crystal, symmetry, theory, net moment [μB per atom]
NbS2I2, C2/m, HSEsol, 0.00
ThPt2Cu, R-3m, r2SCAN, 0.00